Computed values

PBEsol on r2SCAN+rVV10 geometries gives a zero-bias junction of FE ZrO₂(001) (Pca2_1) with Ti-terminated TiN(111) on both sides (8 cation planes thick, rock-salt TiN strained to fit the film, abrupt single-domain model, polarization counted from cubic fluorite, with 1 O removed for each outermost cation at its top interface) (remark: not checked against measurements; a band edge is near the Fermi level in r2SCAN+rVV10, so carriers may spill into the film; electrons in the film probably pin an interface's barrier) a Δ[(φn,top + φn,bottom)/2] between polarization states (up − down) of -0.16 eV.